Crystal & Symmetry & Case & Functional & Electronic density of states near the Fermi level (within about 0.4 eV) [states/eV per atom] \\
\hline
tetragonal Ti$_{2}$AlCu & No. 123 & neutral Ti-on-Cu antisite defect, periodic cell with 32 atoms & LDA & 0.994 \\